Simulation summary

Formula & Symmetry & Theory & Formation energy [eV/atom] \\
\hline
L10 CuNi & - & DFT (PBE) & 0.1 \\
Nb$_{3}$HfN$_{4}$ & P$\bar{6}$m2 & DFT (PBEsol) & -1.4 \\